Calculated properties

Compound; Space group; Functional; Result
BaCuSbTe3; P21/m; PBEsol; "shear modulus (Hill average) 19.66 GPa; Young's modulus (Hill average) 49.50 GPa; Poisson's ratio (Hill average) 0.259; longitudinal speed of sound in a polycrystal 3.121 km/s; transverse speed of sound in a polycrystal 1.781 km/s"
Cu2HfSe3; P21/m; PET-OMat-S+D3(BJ) (machine-learned potential); "shear modulus (Hill average) 23.10 GPa; Young's modulus (Hill average) 58.63 GPa; Poisson's ratio (Hill average) 0.269"